Crystal  Symmetry  Case  Theory  Seebeck coefficient at 600 K and a carrier concentration of 1e+18 cm⁻³ [μV K⁻¹]  Seebeck coefficient at 600 K and a carrier concentration of 1e+19 cm⁻³ [μV K⁻¹]  Seebeck coefficient at 600 K and a carrier concentration of 1e+20 cm⁻³ [μV K⁻¹]  Seebeck coefficient at 600 K and a carrier concentration of 1e+21 cm⁻³ [μV K⁻¹]
AgSb(SO4)2  R-3  holes  r2SCAN + SOC  826  627  428  226
AuCl4Cs  C2/c  holes  HSE06 + SOC  779  581  382  186